- AuZnGa2 (Cmcm): LDA near-Fermi-level density of states (DOS, window half-width ≈ 0.2 eV) 0.270 states/eV per atom
- Co3MoTi4 (P4/mmm): LDA near-Fermi-level density of states (DOS, window half-width ≈ 0.2 eV) 0.948 states/eV per atom
- PrKS2 (R-3m): TASK near-Fermi-level density of states (DOS, window half-width ≈ 0.2 eV) 1.451 states/eV per atom, average band velocity magnitude at E_F 0.525 10⁵ m/s, spin polarization near E_F 100 %, largest atomic spin magnetic moment 1.897 Bohr magnetons
- Y3ZnN (P4/mmm): PBEsol near-Fermi-level density of states (DOS, window half-width ≈ 0.2 eV) 1.038 states/eV per atom, VRH shear modulus G 44.95 GPa, E_VRH 114.3 GPa, elastic stiffness coefficient c11 138.5 GPa, elastic stiffness coefficient c12 50.73 GPa, elastic stiffness coefficient c13 61.63 GPa
- Ir7Pt (Fmm2), +3% uniaxial strain along [001]: LDA near-Fermi-level density of states (DOS, window half-width ≈ 0.2 eV) 1.354 states/eV per atom
- B20 chromium monogermanide, +0.75% uniaxial strain parallel to [111]: rev-vdW-DF2 near-Fermi-level density of states (DOS, window half-width ≈ 0.2 eV) 1.007 states/eV per atom, spin polarization near E_F 26.91 %, largest atomic spin magnetic moment 0.776 Bohr magnetons
- V3TaTi2C4 (P-3m1), under an applied pressure of 12 GPa: HISS (remark: doubtful: the cell isn't fully relaxed) near-Fermi-level density of states (DOS, window half-width ≈ 0.2 eV) 0.295 states/eV per atom, spin polarization near E_F 18.98 %, largest atomic spin magnetic moment 1.200 Bohr magnetons
- AlV2 (Fmmm): HSEsol near-Fermi-level density of states (DOS, window half-width ≈ 0.2 eV) 0.472 states/eV per atom, average band velocity magnitude at E_F 4.879 10⁵ m/s, VRH shear modulus G 83.14 GPa, E_VRH 216.5 GPa, ΔE (vs. I4/mmm phase) 48.74 meV per atom, Poisson's ratio (Voigt–Reuss–Hill average) 0.302